Computed values

At the PBEsol level, Sr2Pb2Sb2O (space group I4mm) (remark: doubtful: the cell and its end members may not have kept one structure) shows a mixing enthalpy with respect to I4mm Sr4Sb2O and I4mm Pb4Sb2O of -43.12 meV atom⁻¹.